Simulation summary

| formula | space group | system | functional | remark | number of singly occupied orbitals in the +1 charge state | number of singly occupied orbitals in the 0 charge state | number of singly occupied orbitals in the -1 charge state | number of singly occupied orbitals in the -2 charge state | Pd local moment for q = +1 (PAW sphere) [Bohr magnetons] | Pd local moment for q = 0 (PAW sphere) [Bohr magnetons] |
|---|---|---|---|---|---|---|---|---|---|---|
| ordered Mg0.5Zn0.5Se | P-4m2, tetragonal | Pd replacing Zn (PdZn), ordered alloy | r2SCAN+rVV10 | the spin is unsure | 3 | 2 | 1 | 0.0 | 1.10 | 0.94 |